Crystal	Symmetry	System	Functional	Remark	Result
gaseous TaHF⁻	-	triplet, anion of: fluorohydridotantalum	ωB97X-D3(BJ)	-	harmonic vibrational frequency of mode 1 of 3 (ascending order) 205 cm⁻¹; harmonic vibrational frequency of mode 2 of 3 (ascending order) 570 cm⁻¹; harmonic vibrational frequency of mode 3 of 3 (ascending order) 1530 cm⁻¹
gaseous VCl2	-	name: vanadium dichloride	ωB97X-D3(BJ)	-	harmonic vibrational frequency of mode 1 of 4 (ascending order) 36 cm⁻¹; harmonic vibrational frequency of mode 2 of 4 (ascending order) 40 cm⁻¹; harmonic vibrational frequency of mode 3 of 4 (ascending order) 336 cm⁻¹; harmonic vibrational frequency of mode 4 of 4 (ascending order) 493 cm⁻¹
OH/H-terminated Si(100)-(2×1) (one of each per dimer, all OH on the same side of the dimer row)	-	band of the rock of CH3 bonded to N (mixed with the rock of CH3 bonded to C; the lower in wavenumber of 2 such; 4 modes per cell) at the reacting site after the step O-H* + Hf(NEtMe)4 → O-Hf(NEtMe)3* + HNEtMe, 1.2 nm² cell	r²SCAN+rVV10	the product may have lower forms	intensity-weighted centroid of the harmonic frequencies 1131 cm⁻¹; harmonic frequency ω of the deuterated analog (D for H) 888 cm⁻¹
β-Si3N4	-	P substitutional on Si neighboring interstitial O, charge -1, Cs symmetry, local vibrational mode: the highest of 2 found about its light atoms, mainly a stretch of P-O	RPBE at r²SCAN's lattice	may lie within the host's longitudinal optical band	harmonic vibrational frequency 1140 cm⁻¹
hydroxyl-covered (0001) face of alpha-Al2O3 with 15.3 bridged OH groups/nm²	-	band of the bend of OH bonded to two Al (the 2nd highest in wavenumber of 3 such; 2 modes per cell) at the reacting site before the step O-H* + SiMe2(NMe2)2 → O-SiMe2(NMe2)* + HNMe2, 1.4 nm² cell	r²SCAN+rVV10	such values missed their lab check in r2SCAN+rVV10; less sure, as it couples to atoms that were held	intensity-weighted centroid of the harmonic frequencies 807 cm⁻¹; harmonic frequency ω of the deuterated analog (D for H) 637 cm⁻¹
HfSiO4	I4_1/amd, No. 141	P substitutional on Si neighboring interstitial H, charge 0, Cs symmetry, local vibrational mode: the highest of 6, mainly a stretch of P-H	PBEsol at r²SCAN's lattice	rough, as the stretch pulls hard on its neighbours	harmonic vibrational frequency 2506 cm⁻¹
bare AlN(10-10)	-	band of the Si-N stretch of N bonded to three Al and Si (mixed with the skeletal bend at Al bonded to four N; one mode per cell) at the reacting site after the step SiMe3(NMe2) → SiMe3* + NMe2*, 0.9 nm² cell	r²SCAN+rVV10	the product may have lower forms	harmonic frequency 798 cm⁻¹
2H-WSe2	P63/mmc	vacancy of Se next to interstitial H, 2H polytype, at the measured lattice, charge +1, C3v symmetry, local vibrational mode: the 2nd highest of 2, 2-fold degenerate	DFT (r2SCAN)	-	harmonic vibrational frequency 815 cm⁻¹; ω_harm (reduced displacement set for functional comparison) 821 cm⁻¹; harmonic wavenumber with deuterium substituted for the hydrogen atom of the defect 577 cm⁻¹